SrHg (Pm-3m), (110) surface, 5.7 Å film by GGA-PBE -> density of states within about 0.2 eV of the Fermi energy 0.773 states/eV per atom
NbTiO<sub>4</sub>(1 0 0) slab (Cmmm), film thickness 6.6 Å by GGA-PBE -> density of states within about 0.2 eV of the Fermi energy 0.453 states/eV per atom
BaB<sub>6</sub> (Pm-3m), Sr<sub>Ba</sub> defect, substituted fraction x = 1/4 by PBE+D3(BJ) (remark: doubtful: it includes the strain energy of another functional's geometry) -> ΔE<sub>sub</sub> -0.1 eV
ordered Sr<sub>0.5</sub>Ca<sub>0.5</sub>H<sub>2</sub>, (010) slab, thickness ≈ 14 Å, indices referred to the ordered cell, Cl substituted for the outermost H by HSE -> calculated E<sub>gap</sub> 4.2 eV
Mo4S5Se3 (P3m1), In substituting for Mo (site 1 of 4), 1 in 12 by PBE+D3(BJ) -> unit-cell edge length a 3.228 Å, c 24.63 Å, average distance from the dopant site to its 6 nearest neighbors 2.671 Å, relative variation of the volume per atom 1.989 %
Fe<sub>2</sub>AsPTe<sub>6</sub>, nanosheet by SCAN -> magnetization M 0.3 μB/atom
HfSiO4 (Cmmm), (010) surface, 9.8 Å film by LDA -> electron affinity 6.3 eV
ordered Sc<sub>0.5</sub>In<sub>0.5</sub>N (P3m1) by GGA-PBEsol -> electron band mass 0.20 m_0
Ga<sub>2</sub>NAs(11-20) slab (P3m1), film thickness 5.4 Å by PBEsol+D3(BJ) -> electron affinity 4.5 eV
ordered In<sub>0.75</sub>Ga<sub>0.25</sub>Sb (P-43m) by GGA-PBEsol (remark: doubtful) -> v<sub>t</sub> (polycrystal) 1.612 km/s, elastic Debye temperature θ<sub>D</sub> 168.1 K
TaGe<sub>2</sub> (P3<sub>2</sub>12), neutral Vac<sub>Ge</sub> defect, 27-site supercell, μ_Ta at the Ta-rich limit by PET-MAD-S 1.6 (machine-learned potential) -> formation energy E<sub>f</sub> 0.6 eV
TlCl (Fm-3m), neutral Vac<sub>Cl</sub> defect, 32-site supercell, μ_Cl at the Cl-rich limit by LDA (remark: doubtful: it includes the strain energy of another functional's geometry) -> formation energy E<sub>f</sub> 3.5 eV
red ZnP<sub>2</sub>(0 0 1) slab, film thickness 4.6 Å by GGA-PBE -> VBM depth below vacuum 5.0 eV
ordered BiSbSe<sub>0.25</sub>S<sub>0.75</sub>Te<sub>2</sub>, nanosheet by GGA-PBEsol (remark: doubtful) -> electron affinity 4.1 eV
ordered GaSe<sub>0.5</sub>S<sub>0.5</sub> (R3m), neutral Vac<sub>S</sub> defect, 52 atoms per supercell by HSE -> calculated largest eigenvalue gap in the neighborhood of the Fermi level 1.349 eV, calculated energy gap between occupied and unoccupied states 1.349 eV
α-quartz SiO<sub>2</sub>(0001) slab (P3<sub>1</sub>21), film thickness 7.4 Å by HSE03 -> electron affinity 4.7 eV; vs observed: SiO2 (amorphous): electron affinity = 0.9 eV (300 K, approximate)
NiCu (P-6m2), Co substituting for Cu, 12.5% Co by GGA-PBEsol (remark: doubtful) -> cell spin magnetic moment 4.362 μB
4H hexagonal Ag(0001) slab, film thickness 7.1 Å by GGA-PBE -> surface energy per unit area 0.8 J/m²; vs observed: Ag (Fm-3m): mean surface energy = 1.13 J/m²
SbTe<sub>2</sub>I(0 0 1) slab (Pmma), film thickness 17.0 Å by GGA-PBEsol -> ⟨d<sub>NN</sub>⟩ 2.897 Å, slab thickness between the outermost nuclei 15.22 Å, separation of the closest pair of atoms 2.737 Å
CoNiSi2As2 (R3m), neutral As vacancy (next to 3 Co, 1 Ni and 6 Si), 24-atom cell, from the pure elements by r²SCAN+rVV10 (remark: doubtful: it includes the strain energy of another functional's geometry) -> formation energy E<sub>f</sub> 1.3 eV
TaNb<sub>2</sub>WRu<sub>2</sub> (P4mm), vanadium-on-tantalum substitution, substituted fraction x = 1/4 by r²SCAN -> density of states within about 0.4 eV of the Fermi energy 0.876 states/eV per atom
ordered In<sub>0.5</sub>Ga<sub>0.5</sub>Sb<sub>0.5</sub>As<sub>0.5</sub> (R3m) by LDA -> density of states within about 0.4 eV of the Fermi energy 0.104 states/eV per atom
ZnSiPAs (R3m), (11-20) surface, 7.7 Å film by WC -> calculated E<sub>gap</sub> 0.5 eV
tetragonal YC2 (I4/mmm), Ca substituting for Y, 1 in 8 by r²SCAN -> unit-cell edge length a 3.692 Å, c 6.201 Å, average distance from the dopant site to its 10 nearest neighbors 2.677 Å, relative variation of the volume per atom 1.105 %